Computed values

We ran BEEF-vdW on a neutral titanium antisite on the indium site (TiIn) in Ti$_{6}$InBi (space group Amm2, no. 38) (supercell size: 32 atoms) and found that its density of states N(E) averaged over approximately E$_{F}$ ± 0.4 eV is 1.319 states/eV per atom.
When KMgSbBr$_{6}$ (space group P312, no. 149) is calculated with PBEsol, the G$_{Hill}$ is 5.41 GPa, the modulus of elasticity (Hill average) is 14.26 GPa, the elastic stiffness coefficient c$_{11}$ is 29.38 GPa, the elastic stiffness coefficient c$_{12}$ is 15.84 GPa, the elastic stiffness coefficient c$_{13}$ is 9.37 GPa and the elastic stiffness coefficient c$_{33}$ is 11.03 GPa.
We ran r2SCAN+rVV10 on Sn4SeS3 (space group Cm) and found that its volume is 25 Å3/atom.
We ran LDA on a vanadium-for-titanium substitution in Ti$_{2}$MnSe$_{6}$ (space group C2/m, no. 12) (on 1 of 6 sublattice sites) (remark: doubtful: it includes the strain energy of another functional's geometry) and found that its substitution energy is 1.4 eV.